[r2SCAN] potassium cyanate (KOCN) in R3m: V_zz(K) = 1.02 ×10²¹ V/m², potassium electric field gradient (EFG) asymmetry parameter = 0.00, K quadrupolar coupling magnitude = 1.49 MHz, highest K NQR frequency = 0.746 MHz, V_zz(C) = -2.99 ×10²¹ V/m², carbon electric field gradient (EFG) asymmetry parameter = 0.00
[r2SCAN+U] cubic perovskite BaNpO3: V_zz(Ba) = 0.00 ×10²¹ V/m², V_zz(Np) = 0.00 ×10²¹ V/m², V_zz(O) = -1.71 ×10²¹ V/m², oxygen electric field gradient (EFG) asymmetry parameter = 0.00, O quadrupolar coupling magnitude = 1.06 MHz, highest O NQR frequency = 0.317 MHz
[r2SCAN+rVV10] CsLiInBr3 in P21/m: V_zz(Cs) = -4.25 ×10²¹ V/m², cesium electric field gradient (EFG) asymmetry parameter = 0.13, Cs quadrupolar coupling magnitude = 0.353 MHz, highest Cs NQR frequency = 0.075 MHz, V_zz(Li) = 0.056 ×10²¹ V/m², lithium electric field gradient (EFG) asymmetry parameter = 0.71
[r2SCAN] NaTlRaO3 in C2/c: V_zz(Na) = -0.70 ×10²¹ V/m², sodium electric field gradient (EFG) asymmetry parameter = 0.99, Na quadrupolar coupling magnitude = 1.75 MHz, highest Na NQR frequency = 1.01 MHz, V_zz(Tl) = -17.2 ×10²¹ V/m², thallium electric field gradient (EFG) asymmetry parameter = 0.86
[r2SCAN] Sc4Ni2InGe4 in C2/m: V_zz(Ni) = -1.11 ×10²¹ V/m², nickel electric field gradient (EFG) asymmetry parameter = 0.21, Ni quadrupolar coupling magnitude = 4.34 MHz, highest Ni NQR frequency = 2.19 MHz, V_zz(In) = -4.40 ×10²¹ V/m², indium electric field gradient (EFG) asymmetry parameter = 0.97
[r2SCAN+rVV10] La4InSb2 in I-42d: V_zz(La) = -6.13 ×10²¹ V/m², lanthanum electric field gradient (EFG) asymmetry parameter = 0.29, La quadrupolar coupling magnitude = 30.5 MHz, highest La NQR frequency = 6.48 MHz, V_zz(In) = -0.18 ×10²¹ V/m², indium electric field gradient (EFG) asymmetry parameter = 0.00
[r2SCAN] Cu2InTeS2 in Cc: V_zz(In) = -3.92 ×10²¹ V/m², indium electric field gradient (EFG) asymmetry parameter = 0.67, In quadrupolar coupling magnitude = 73.2 MHz, highest In NQR frequency = 11.7 MHz, V_zz(Te) = 15.8 ×10²¹ V/m², tellurium electric field gradient (EFG) asymmetry parameter = 0.79
[r2SCAN+rVV10] KAcSiS4 in P21/m: V_zz(Si) = -1.32 ×10²¹ V/m², silicon electric field gradient (EFG) asymmetry parameter = 0.96
[r2SCAN+U] NaNpO3 in Cc: V_zz(Na) = 1.18 ×10²¹ V/m², sodium electric field gradient (EFG) asymmetry parameter = 0.18, Na quadrupolar coupling magnitude = 2.97 MHz, highest Na NQR frequency = 1.49 MHz
[r2SCAN] Hf4NiRu3 in Pmmm: V_zz(Ni) = -2.86 ×10²¹ V/m², nickel electric field gradient (EFG) asymmetry parameter = 0.06, Ni quadrupolar coupling magnitude = 11.2 MHz, highest Ni NQR frequency = 5.61 MHz
[r2SCAN+rVV10] UNI in P4/nmm: V_zz(N) = 0.06 ×10²¹ V/m², nitrogen electric field gradient (EFG) asymmetry parameter = 0.00, N quadrupolar coupling magnitude = 0.031 MHz, highest N NQR frequency = 0.023 MHz, V_zz(I) = -2.31 ×10²¹ V/m², iodine electric field gradient (EFG) asymmetry parameter = 0.00
[r2SCAN] Zr3Pt4Zn2 in C2/m: V_zz(Zn) = -2.96 ×10²¹ V/m², zinc electric field gradient (EFG) asymmetry parameter = 0.10, Zn quadrupolar coupling magnitude = 8.72 MHz, highest Zn NQR frequency = 2.61 MHz
[r2SCAN+rVV10] AgMnSnTe3 in P21/m: V_zz(Sn) = 4.68 ×10²¹ V/m², tin electric field gradient (EFG) asymmetry parameter = 0.22
[r2SCAN] Nb3Mn2Ga3 in Immm: V_zz(Mn) = -0.51 ×10²¹ V/m², manganese electric field gradient (EFG) asymmetry parameter = 0.59, Mn quadrupolar coupling magnitude = 4.10 MHz, highest Mn NQR frequency = 1.16 MHz
[r2SCAN] Ni9Sb2As in P4/mmm: V_zz(Sb) = 0.57 ×10²¹ V/m², antimony electric field gradient (EFG) asymmetry parameter = 0.00, Sb quadrupolar coupling magnitude = 7.49 MHz, highest Sb NQR frequency = 2.25 MHz, V_zz(As) = -1.13 ×10²¹ V/m², arsenic electric field gradient (EFG) asymmetry parameter = 0.00
[r2SCAN+rVV10] C8H16CuN8Pt in P-1: V_zz(Cu) = -8.28 ×10²¹ V/m², copper electric field gradient (EFG) asymmetry parameter = 0.15, Cu quadrupolar coupling magnitude = 44.1 MHz, highest Cu NQR frequency = 22.1 MHz
[r2SCAN] KLiRuF6 in P312: V_zz(K) = -2.03 ×10²¹ V/m², potassium electric field gradient (EFG) asymmetry parameter = 0.00, K quadrupolar coupling magnitude = 2.95 MHz, highest K NQR frequency = 1.48 MHz, V_zz(Li) = 0.00 ×10²¹ V/m², V_zz(Ru) = -25.3 ×10²¹ V/m²
[r2SCAN] PtRhO4 in P2/m: V_zz(Rh) = -5.22 ×10²¹ V/m², rhodium electric field gradient (EFG) asymmetry parameter = 0.27
[r2SCAN] K2Pb2O3 in I213: V_zz(O) = 9.49 ×10²¹ V/m², oxygen electric field gradient (EFG) asymmetry parameter = 0.06, O quadrupolar coupling magnitude = 5.88 MHz, highest O NQR frequency = 1.76 MHz
[r2SCAN] TiTa3B8 in P6/mmm: V_zz(Ti) = 2.21 ×10²¹ V/m², titanium electric field gradient (EFG) asymmetry parameter = 0.00, Ti quadrupolar coupling magnitude = 13.2 MHz, highest Ti NQR frequency = 2.83 MHz
[r2SCAN+rVV10] AgSnSeS in P4mm: V_zz(S) = 6.73 ×10²¹ V/m², sulfur electric field gradient (EFG) asymmetry parameter = 0.00, S quadrupolar coupling magnitude = 11.3 MHz, highest S NQR frequency = 5.64 MHz
[r2SCAN] V8WMo4 in Cm: V_zz(W) = -2.53 ×10²¹ V/m², tungsten electric field gradient (EFG) asymmetry parameter = 0.55
[r2SCAN] Pt3Ag in R-3m: V_zz(Ag) = -4.57 ×10²¹ V/m², silver electric field gradient (EFG) asymmetry parameter = 0.00
[r2SCAN+rVV10] Sc3CF3 in R-3: V_zz(Sc) = 4.53 ×10²¹ V/m², scandium electric field gradient (EFG) asymmetry parameter = 0.59, Sc quadrupolar coupling magnitude = 24.1 MHz, highest Sc NQR frequency = 4.98 MHz, V_zz(C) = -0.32 ×10²¹ V/m², carbon electric field gradient (EFG) asymmetry parameter = 0.00
[r2SCAN+U] Li2CoSiO4 in Pna21: V_zz(Co) = -1.54 ×10²¹ V/m², cobalt electric field gradient (EFG) asymmetry parameter = 0.27, Co quadrupolar coupling magnitude = 15.6 MHz, highest Co NQR frequency = 3.32 MHz, V_zz(Si) = 0.31 ×10²¹ V/m², silicon electric field gradient (EFG) asymmetry parameter = 0.67
[r2SCAN] FePtCu in P21/m: V_zz(Fe) = 3.09 ×10²¹ V/m², iron electric field gradient (EFG) asymmetry parameter = 0.11, V_zz(Cu) = -1.16 ×10²¹ V/m², copper electric field gradient (EFG) asymmetry parameter = 0.10, Cu quadrupolar coupling magnitude = 6.16 MHz, highest Cu NQR frequency = 3.08 MHz
[r2SCAN+rVV10] Fr2GeS4 in C2/m: V_zz(Ge) = -10.7 ×10²¹ V/m², germanium electric field gradient (EFG) asymmetry parameter = 0.35, Ge quadrupolar coupling magnitude = 50.6 MHz, highest Ge NQR frequency = 8.34 MHz
[r2SCAN+U+rVV10] Ag3NiBr8 in C2/m: V_zz(Ni) = 4.59 ×10²¹ V/m², nickel electric field gradient (EFG) asymmetry parameter = 0.08, Ni quadrupolar coupling magnitude = 18.0 MHz, highest Ni NQR frequency = 9.00 MHz
[r2SCAN] BaFePu2N4 in Cmcm: V_zz(Ba) = 11.6 ×10²¹ V/m², barium electric field gradient (EFG) asymmetry parameter = 0.68, Ba quadrupolar coupling magnitude = 66.2 MHz, highest Ba NQR frequency = 35.5 MHz, V_zz(Fe) = -6.95 ×10²¹ V/m², iron electric field gradient (EFG) asymmetry parameter = 0.63
[r2SCAN+rVV10] C17H13BrClNO in P-1: V_zz(O) = 13.8 ×10²¹ V/m², oxygen electric field gradient (EFG) asymmetry parameter = 0.76, O quadrupolar coupling magnitude = 8.56 MHz, highest O NQR frequency = 2.36 MHz, V_zz(N) = -8.23 ×10²¹ V/m², nitrogen electric field gradient (EFG) asymmetry parameter = 0.35
[r2SCAN] ZrNbP in Pnma: V_zz(Zr) = -1.04 ×10²¹ V/m², zirconium electric field gradient (EFG) asymmetry parameter = 0.95, Zr quadrupolar coupling magnitude = 4.43 MHz, highest Zr NQR frequency = 1.18 MHz, V_zz(Nb) = -4.32 ×10²¹ V/m², niobium electric field gradient (EFG) asymmetry parameter = 0.00
[r2SCAN] MgHf3Pt2 in Pmc21: V_zz(Mg) = 0.52 ×10²¹ V/m², magnesium electric field gradient (EFG) asymmetry parameter = 0.66, Mg quadrupolar coupling magnitude = 2.50 MHz, highest Mg NQR frequency = 0.699 MHz